DFT results

SCAN run on orthorhombic Ti3Co2NiSi3 [No. 38], In_Si defect (next to 4 Co, 2 Ni and 3 Ti), 16.7% In doping finished: density of states within about 0.4 eV of the Fermi level = 0.631 states/eV per atom
PBEsol run on cubic SnGe [No. 216] finished: density of states within about 0.4 eV of the Fermi level = 0.064 states/eV per atom, shear modulus (Hill average) = 30.83 GPa, Young's modulus (Hill average) = 77.51 GPa, elastic constant C11 = 83.00 GPa, elastic constant C12 = 38.26 GPa, elastic constant C44 = 38.22 GPa
r2SCAN run on monoclinic CSi3 [No. 6], In_Si defect (site 9 of 9), 1/18 substitution finished: density of states within about 0.4 eV of the Fermi level = 0.092 states/eV per atom
PBEsol run on TaMoSe4 [P-6m2], As substituting for Se (next to 3 Mo), 1 in 16 (remark: doubtful) finished: density of states within about 0.4 eV of the Fermi level = 0.491 states/eV per atom
PBEsol run on orthorhombic TiV3O8 [No. 65] finished: density of states within about 0.4 eV of the Fermi level = 0.478 states/eV per atom, spin polarisation near the Fermi level = 76.64 %, largest spin moment on one atom = 0.777 μB
r2SCAN+rVV10 run on HfTi4S3Se7 [P3m1] finished: density of states within about 0.4 eV of the Fermi level = 0.192 states/eV per atom
PBE run on Ge2Si3C3Sn2 [P3m1], neutral Li interstitial, 30-atom cell finished: density of states within about 0.4 eV of the Fermi level = 0.132 states/eV per atom
PBEsol run on zinc-blende indium monobismuthide finished: density of states within about 0.4 eV of the Fermi level = 0.120 states/eV per atom
PBE run on orthorhombic NbMoCo2Si2 [No. 31] (remark: doubtful: the average over energy may be far from the value at the Fermi level itself, and can even change the other way) finished: density of states within about 0.4 eV of the Fermi level = 0.659 states/eV per atom
PBE+D3 run on Cd6S5Se [P-3m1] (remark: doubtful) finished: density of states within about 0.4 eV of the Fermi level = 0.081 states/eV per atom
vdW-DF-cx run on HfReSi [P31m], neutral Hf vacancy, 27-atom cell finished: density of states within about 0.4 eV of the Fermi level = 0.518 states/eV per atom
r2SCAN run on orthorhombic MoPtNi [No. 44], Mo_Ni^{0} defect, 27-site supercell finished: density of states within about 0.4 eV of the Fermi level = 0.687 states/eV per atom
PBEsol run on rhombohedral Li3Zr2Ir3B [No. 160] (remark: doubtful) finished: density of states within about 0.4 eV of the Fermi level = 0.485 states/eV per atom
PW91 run on rhombohedral InCu3O2 [No. 166] finished: density of states within about 0.4 eV of the Fermi level = 0.105 states/eV per atom
PBE run on tetragonal CoAg [No. 123] finished: density of states within about 0.4 eV of the Fermi level = 1.243 states/eV per atom, spin polarisation near the Fermi level = -75.65 %, largest spin moment on one atom = 1.869 μB
WC run on orthorhombic Na4Fe3ZnAs4 [No. 25], Pb_As defect (next to 3 Fe and 1 Zn), 25% Pb doping finished: density of states within about 0.4 eV of the Fermi level = 0.635 states/eV per atom, spin polarisation near the Fermi level = -28.22 %, net spin moment of the cell = 7.765 μB, largest spin moment on one atom = 2.522 μB
LDA run on NbWS3Se [Pmm2], P substituting for S (site 2 of 3), 8.33% P finished: density of states within about 0.4 eV of the Fermi level = 0.467 states/eV per atom
PBEsol run on Hf3TaTi4Si8 [Pm], Al substituting for Si (site 8 of 8), 6.25% Al finished: density of states within about 0.4 eV of the Fermi level = 0.395 states/eV per atom
PW91 run on trigonal TaNbC2 [No. 156], Mo_Ta defect, 1/9 substitution finished: density of states within about 0.4 eV of the Fermi level = 0.712 states/eV per atom
PBE run on Ti2CrN3 [Immm] finished: density of states within about 0.4 eV of the Fermi level = 0.389 states/eV per atom, spin polarisation near the Fermi level = -14.38 %, largest spin moment on one atom = 2.072 μB
r2SCAN run on cubic TaRu3 [No. 221] finished: density of states within about 0.4 eV of the Fermi level = 1.032 states/eV per atom
r2SCAN run on hexagonal YRu3AlSi [No. 187] finished: density of states within about 0.4 eV of the Fermi level = 0.863 states/eV per atom
LDA run on tetragonal La3YAs4 [No. 139], Sc_Y defect, 1/4 substitution finished: density of states within about 0.4 eV of the Fermi level = 0.168 states/eV per atom
PBE run on NaBiH6 [R-3], Sn substituting for Bi, 1 in 4 finished: density of states within about 0.4 eV of the Fermi level = 0.167 states/eV per atom